Calculated properties

With r²SCAN, we obtain for Y2AlSi2 [P4/mbm] an average vacancy-set energy of 1.47 eV.

With r²SCAN, we obtain for Ta3GeSi5 [C2] an average vacancy-set energy of 1.66 eV.

Calculations on Al2 Ni1 Y1 [Cmcm] with r²SCAN+rVV10 yield an average vacancy-set energy of 2.29 eV.

With r²SCAN, we obtain for Ba1 La3 Zn4 [Im3̄m] an average vacancy-set energy of 1.03 eV.